Calculated properties

According to r2SCAN-D4//ωB97X-D3(BJ), gaseous NiF(iPr-amd) (name: (N,N'-diisopropylacetamidinato)fluoronickel) (remark: not checked against measurements) has a vertical ionization energy of 7.65 eV, an adiabatic electron affinity of 1.02 eV and an anion vertical detachment energy of 1.39 eV.
At the RPBE on rescaled r2SCAN geometries level, the interstitial-substitutional C-F pair, with F replacing Ru and displaced from the ideal lattice site, in Ru (ruthenium) (space group P6_3/mmc) (96-atom host supercell) (remark: not checked against measurements; may include binding to the vacancy beside F; the interaction reaches far, so further shells and periodic images may matter) shows a binding energy (of the most stable configuration found, positive if they attract) of 0.749 eV.
According to r2SCAN+rVV10 on rev-vdW-DF2 geometries, an ordered monolayer of the amine C10H6F17N (R-NH2 → RNH2*, R = 1H,1H,2H,2H-perfluorodecyl) on clean wz-ZnO(10-10) surface (molecules packed at 2.98 per nm², 1 to a cell) (remark: not checked against measurements) has a reaction energy per molecule (from the uncoated surface and the gas, negative if favourable) of -2.39 eV.
According to rev-vdW-DF2, NH on Al/Ni-terminated NiAl(110) with 5.3 preadsorbed Al(CH3) per nm² (A = 0.94 nm²) (remark: this method missed its lab check on clean surfaces; an adsorbed state may be short-lived) has a formation energy (against NH3(g) and H2(g)) of 0.01 eV and a change in adsorption energy from the clean surface (positive if weaker) of 0.32 eV.